* Sc5AlN6 in C2/m, #12: PET-OMAD-S (machine-learned potential) bulk modulus 205 GPa
* ordered In0.5Al0.25Ga0.25Sb in I-4, #82: DFT (PBEsol) bulk modulus 48 GPa
* Si2CSn in I-42d, #122: DFT-LDA bulk modulus 121 GPa
* Y2AsPO8 in I-4m2, #119: SevenNet-l3i5 (machine-learned potential) bulk modulus 128 GPa
* A15 Mo3Al: EAM (force field) bulk modulus 211 GPa
* ordered Pt2Ge0.5Si0.5 in C2/m, #12: DFT (PBEsol) bulk modulus 216 GPa
* trisodium antimonide (Na3Sb) in Immm, #71: DFT (PBEsol) bulk modulus 23 GPa
* MgCd3Zn2O6 in P3m1: SevenNet-0 (machine-learned potential) bulk modulus 104 GPa
* ZnHfO3 in R3c, #161: MACE-MPA-0 (machine-learned potential) (remark: doubtful) bulk modulus 187 GPa
* ordered Sn0.25Si0.5Ge0.25O2 in P1, #1: rigid-ion Morse (force field) bulk modulus 3 GPa
* Ta3Ge5Si in C2, #5: PET-OMAD-S (machine-learned potential) bulk modulus 164 GPa
* HgZn5Te6 in Cm: Stillinger-Weber (force field) bulk modulus 52 GPa
* CoCuAl2 in P4/mmm, #123: MACE-MPA-0 (machine-learned potential) bulk modulus 157 GPa
* BaFeNiAl9 in P-6m2: PET-OMat-S (machine-learned potential) bulk modulus 80 GPa
* BaSrZrTiO6 in F-43m: DFT-LDA bulk modulus 186 GPa
* SnGeSi4 in C222_1, #20: PET-OMAD-S (machine-learned potential) bulk modulus 73 GPa
* Sc2AlN3 in Immm, #71: r²SCAN+D3(BJ) bulk modulus 230 GPa
* zinc silicon nitride (ZnSiN2) in R3m, #160: DFT-LDA bulk modulus 198 GPa
* ordered CdTe0.75Se0.25 in P-43m, #215: DFT (PBE) bulk modulus 38 GPa
* ZrTi3VN5 in I4mm, #107: MACE-MPA-0 (machine-learned potential) bulk modulus 248 GPa
* Sc2Ga4YAlN8 in I-4m2: PET-MAD-S 1.6 (machine-learned potential) bulk modulus 160 GPa
* HfZr2Si3N8 in P1: PET-OMat-S (machine-learned potential) bulk modulus 153 GPa
* ordered In0.5Ga0.5As0.75Sb0.25 in R3m, #160: MACE-MPA-0 (machine-learned potential) bulk modulus 51 GPa
* Mg2HfSnO6 in R3: SevenNet-0 (machine-learned potential) bulk modulus 156 GPa